Calculated properties

According to r²SCAN, thallium phosphide (Pm-3m) has a density of states N(E) averaged over approximately EF ± 0.2 eV of 0.631 states/eV per atom.
According to PBE+D3(BJ), WVS4 (P-6m2) ((10-10) biaxial strain, ε∥ = +3%, ε⊥ = 0) has a density of states N(E) averaged over approximately EF ± 0.2 eV of 0.270 states/eV per atom, a spin polarization around the Fermi energy of -44.60 %, a largest local magnetic moment (spin contribution) of 0.677 μB, an E_strained − E_unstrained of 12.98 meV/atom and a mean biaxial stress (tension positive) of 3.759 GPa.
According to SCAN, NbNi3 (Pm-3m) has a density of states N(E) averaged over approximately EF ± 0.2 eV of 1.391 states/eV per atom, an average electron speed at the Fermi level of 1.610 10⁵ m/s, a spin polarization around the Fermi energy of 67.61 % and a largest local magnetic moment (spin contribution) of 0.369 μB.
At the PBE level, InBSb2 (R3m) shows a density of states N(E) averaged over approximately EF ± 0.2 eV of 0.210 states/eV per atom and an average electron speed at the Fermi level of 4.473 10⁵ m/s.
At the PBE level, FeCoNi (Imm2) (with the lattice vectors of FeCoPt) shows a density of states N(E) averaged over approximately EF ± 0.2 eV of 1.360 states/eV per atom, an average electron speed at the Fermi level of 2.155 10⁵ m/s, a spin polarization around the Fermi energy of -76.34 % and a largest local magnetic moment (spin contribution) of 2.775 μB.
According to PBE, NbCoB (P-62m) (remark: doubtful) has a density of states N(E) averaged over approximately EF ± 0.2 eV of 0.865 states/eV per atom, a spin polarization around the Fermi energy of 11.93 % and a largest local magnetic moment (spin contribution) of 0.253 μB.
At the PBEsol level, CoAs2 (Pnnm) (+2% uniaxial strain along [100], other dimensions held) shows a density of states N(E) averaged over approximately EF ± 0.2 eV of 0.367 states/eV per atom.
At the PBEsol level, PtSnWSe6 (P3m1) shows a density of states N(E) averaged over approximately EF ± 0.2 eV of 0.196 states/eV per atom.
At the LDA level, Mg4CuO5 (R-3m) shows a density of states N(E) averaged over approximately EF ± 0.2 eV of 0.394 states/eV per atom, a spin polarization around the Fermi energy of -100 % and a largest local magnetic moment (spin contribution) of 0.582 μB.
According to WC, Hf2Zr2VN5 (R-3m) has a density of states N(E) averaged over approximately EF ± 0.2 eV of 0.408 states/eV per atom.
According to PBEsol, bcc thallium metal has a density of states N(E) averaged over approximately EF ± 0.2 eV of 0.446 states/eV per atom, an average electron speed at the Fermi level of 12.88 10⁵ m/s, an isotropically averaged Drude plasma energy of 8.709 eV and a direction-averaged ρλ of 9.072 10⁻¹⁶ Ω m².
At the PBEsol level, Nb5CN4 (P-6m2) (pressurized to 6 GPa) shows a density of states N(E) averaged over approximately EF ± 0.2 eV of 0.289 states/eV per atom.
At the revTPSS level, RuCoNi (Cm) (+2.4% biaxial strain in the (100) plane) shows a density of states N(E) averaged over approximately EF ± 0.2 eV of 1.320 states/eV per atom, a spin polarization around the Fermi energy of -15.23 %, a largest local magnetic moment (spin contribution) of 1.619 μB, an E_strained − E_unstrained of 12.56 meV/atom and a mean biaxial stress (tension positive) of 6.865 GPa.
At the LDA level, Au (Im-3m) (remark: doubtful) shows a density of states N(E) averaged over approximately EF ± 0.2 eV of 0.268 states/eV per atom.
According to LAK, KYTiTaO6 (P4mm) has a density of states N(E) averaged over approximately EF ± 0.2 eV of 0.285 states/eV per atom.
According to LDA, Ag3Sn (Pm-3m) has a density of states N(E) averaged over approximately EF ± 0.2 eV of 0.314 states/eV per atom and an average electron speed at the Fermi level of 11.26 10⁵ m/s.
According to r²SCAN, HfTi2CN2 (P3m1) has a density of states N(E) averaged over approximately EF ± 0.2 eV of 0.354 states/eV per atom.
According to LDA, Pd2NiPtGe4 (Pm) ((001) biaxial strain, ε∥ = -2.4%, ε⊥ = 0) has a density of states N(E) averaged over approximately EF ± 0.2 eV of 0.309 states/eV per atom, an E_strained − E_unstrained of 20.41 meV/atom and a mean biaxial stress (tension positive) of -9.664 GPa.
At the PBE level, TaPbSe2 (P-6m2) (pressurized to 1 GPa) shows a density of states N(E) averaged over approximately EF ± 0.2 eV of 0.431 states/eV per atom and an average electron speed at the Fermi level of 4.943 10⁵ m/s.
According to PBE, TaW2 (Fmmm) (ε_[010] = -0.75%, uniaxial) has a density of states N(E) averaged over approximately EF ± 0.2 eV of 0.460 states/eV per atom, an average electron speed at the Fermi level of 7.582 10⁵ m/s, an E_strained − E_unstrained of 0.765 meV/atom and a σ_uniaxial (tensile > 0) of -1.931 GPa.
According to LDA, MoReS4 (P-6m2) has a density of states N(E) averaged over approximately EF ± 0.2 eV of 0.518 states/eV per atom.
At the revPBE level, AuAgIn (P6_3/mmc) shows a density of states N(E) averaged over approximately EF ± 0.2 eV of 0.217 states/eV per atom.
According to rev-vdW-DF2, MoReSe4 (P-6m2) has a density of states N(E) averaged over approximately EF ± 0.2 eV of 0.589 states/eV per atom, a spin polarization around the Fermi energy of 10.09 % and a largest local magnetic moment (spin contribution) of 0.304 μB.
At the PW91 level, elemental silver shows a density of states N(E) averaged over approximately EF ± 0.2 eV of 0.262 states/eV per atom and an average electron speed at the Fermi level of 14.26 10⁵ m/s.